First-principles data

| compound | space group | theory | electronic DOS in a window of about ±0.4 eV centered on the Fermi energy [states/eV per atom] | DOS spin polarization near EF [%] | largest on-site spin moment [μ_B] |
|---|---|---|---|---|---|
| γ2-Mn5Al8 | R3m | BEEF-vdW | 0.751 | -8.83 | 2.542 |